Calculated properties

r²SCAN with independent particles and HSE06's gap, at long wavelengths run on Na7Sn2I11 (C2/m), gap: HSE06, wavelength: 589, thickness: 500 finished: long-wavelength refractive index (IPA) = 2.12, Δn(ω→0) in the IPA = 0.248
PBE+D3 with independent particles and PBE+D3's gap, at long wavelengths run on bismuth thiobromide (Pnma), gap: own, wavelength: 589, thickness: 500 finished: long-wavelength refractive index (IPA) = 2.97, Δn(ω→0) in the IPA = 0.274
r²SCAN+rVV10 with independent particles and HSE06's gap, at long wavelengths run on KNaLuF5 (C2221), gap: HSE06, wavelength: 589, thickness: 500 finished: long-wavelength refractive index (IPA) = 1.43, Δn(ω→0) in the IPA = 0.008
r²SCAN with independent particles and HSE06's gap, at long wavelengths run on CaCdPI (P63mc), gap: HSE06, wavelength: 589, thickness: 500 finished: long-wavelength refractive index (IPA) = 2.52, Δn(ω→0) in the IPA = 0.128
r²SCAN+rVV10 with independent particles and HSE06's gap, at long wavelengths run on GeAsSe (C2/m), gap: HSE06, wavelength: 589, thickness: 500 finished: long-wavelength refractive index (IPA) = 2.85, Δn(ω→0) in the IPA = 0.338
r²SCAN with independent particles and HSE06's gap, at long wavelengths run on KP₂N₃F₂ (Pnc2), gap: HSE06, wavelength: 589, thickness: 500 finished: long-wavelength refractive index (IPA) = 1.69, Δn(ω→0) in the IPA = 0.144
r²SCAN+rVV10 with independent particles and HSE06's gap, at long wavelengths run on LiSrSb (Pnma), gap: HSE06, wavelength: 589, thickness: 500 finished: long-wavelength refractive index (IPA) = 2.94, Δn(ω→0) in the IPA = 0.040
r²SCAN with independent particles and G0W0's gap, at long wavelengths run on antifluorite K2O (Fm-3m), gap: G0W0, wavelength: 589, thickness: 500 finished: long-wavelength refractive index (IPA) = 1.66, Δn(ω→0) in the IPA = 0.000
r²SCAN+rVV10 with independent particles and r²SCAN+rVV10's gap, at long wavelengths run on KScSe₂ (R-3m), gap: own, wavelength: 589, thickness: 500 finished: long-wavelength refractive index (IPA) = 2.53, Δn(ω→0) in the IPA = 0.216
r²SCAN+rVV10 with independent particles and HSE06's gap, at long wavelengths run on NaNbTe₂ (R3m), gap: HSE06, wavelength: 1064, thickness: 500 finished: long-wavelength refractive index (IPA) = 3.65, Δn(ω→0) in the IPA = 0.847
r²SCAN with independent particles and G0W0's gap, at long wavelengths run on perovskite caesium calcium fluoride, gap: G0W0, wavelength: 157, thickness: 500 finished: long-wavelength refractive index (IPA) = 1.46, Δn(ω→0) in the IPA = 0.000
r²SCAN+rVV10 with independent particles and HSE06's gap, at long wavelengths run on LuScW2N6 (Pc), gap: HSE06, wavelength: 800, thickness: 500 finished: long-wavelength refractive index (IPA) = 3.37, Δn(ω→0) in the IPA = 0.146
r²SCAN with independent particles and HSE06's gap, at long wavelengths run on CaZn₂P₂ (P-3m1), gap: HSE06, wavelength: 589, thickness: 500 finished: long-wavelength refractive index (IPA) = 3.02, Δn(ω→0) in the IPA = 0.002
r²SCAN with independent particles and HSE06's gap, at long wavelengths run on K₂NbO₃(OH) (Cm), gap: HSE06, wavelength: 589, thickness: 500 finished: long-wavelength refractive index (IPA) = 1.89, Δn(ω→0) in the IPA = 0.068
r²SCAN with independent particles and G0W0's gap, at long wavelengths run on Na₁₆PdO₇ (Fm-3m), gap: G0W0, wavelength: 589, thickness: 500 finished: long-wavelength refractive index (IPA) = 1.91, Δn(ω→0) in the IPA = 0.000
r²SCAN with independent particles and r²SCAN's gap, at long wavelengths run on rhodium orthovanadate (I4₁md), gap: own, wavelength: 589, thickness: 500 finished: long-wavelength refractive index (IPA) = 4.08, Δn(ω→0) in the IPA = 0.299
r²SCAN with independent particles and HSE06's gap, at long wavelengths run on CaIn₂P₂ (P6₃/mmc), gap: HSE06, wavelength: 589, thickness: 500 finished: long-wavelength refractive index (IPA) = 3.17, Δn(ω→0) in the IPA = 0.184
r²SCAN+rVV10 with independent particles and r²SCAN+rVV10's gap, at long wavelengths run on KCuTe (P6₃/mmc), gap: own, wavelength: 589, thickness: 500 finished: long-wavelength refractive index (IPA) = 2.64, Δn(ω→0) in the IPA = 0.644
r²SCAN with independent particles and HSE06's gap, at long wavelengths run on TlAu(CN)4 (C2/m), gap: HSE06, wavelength: 589, thickness: 500 finished: long-wavelength refractive index (IPA) = 1.75, Δn(ω→0) in the IPA = 0.294
r²SCAN with independent particles and HSE06's gap, at long wavelengths run on NaCaCuO₂ (I4mm), gap: HSE06, wavelength: 589, thickness: 500 finished: long-wavelength refractive index (IPA) = 1.98, Δn(ω→0) in the IPA = 0.014
r²SCAN with independent particles and HSE06's gap, at long wavelengths run on NaCuCO₃ (P2₁/m), gap: HSE06, wavelength: 589, thickness: 500 finished: long-wavelength refractive index (IPA) = 1.84, Δn(ω→0) in the IPA = 0.284
r²SCAN+rVV10 with independent particles and HSE06's gap, at long wavelengths run on RaHfS₃ (I4/mcm), gap: HSE06, wavelength: 589, thickness: 500 finished: long-wavelength refractive index (IPA) = 2.72, Δn(ω→0) in the IPA = 0.010
r²SCAN+rVV10 with independent particles and HSE06's gap, at long wavelengths run on LaAgCdP₂ (P3m1), gap: HSE06, wavelength: 589, thickness: 500 finished: long-wavelength refractive index (IPA) = 3.57, Δn(ω→0) in the IPA = 0.040
r²SCAN+rVV10 with independent particles and HSE06's gap, at long wavelengths run on Li₁₁Si₆As₅Te₂₂ (C2), gap: HSE06, wavelength: 589, thickness: 30 finished: long-wavelength refractive index (IPA) = 3.60, Δn(ω→0) in the IPA = 0.259